crystal; symmetry; method; result; observed
tetragonal BaZn2PAs; P4mm; r²SCAN; "a-axis length 4.218 Å; cell parameter along the c axis 7.270 Å; mass density 4.800 g/cm^3; ⟨dNN⟩ 2.609 Å"; -
cubic BaTiO3; Pm-3m; GGA-PBEsol; "a-axis length 3.984 Å; mass density 6.122 g/cm^3; ⟨dNN⟩ 2.157 Å"; a = 4.018 Å (cubic perovskite, above 120 C), density 6 g/cm³ (cubic perovskite, approximate)